Computed values

When Zn<sub>5</sub>CdS<sub>2</sub>SeTe<sub>3</sub> [#8] is calculated with DFT-HSE06, the crystallographic density D<sub>x</sub> is 5.195 g/cm3, the nearest-neighbor distance averaged over all atoms is 2.478 Å, the lattice parameter a is 13.85 Å, the lattice parameter b is 4.182 Å, the lattice constant c is 11.76 Å and the lattice angle β of the conventional cell is 115.1 °.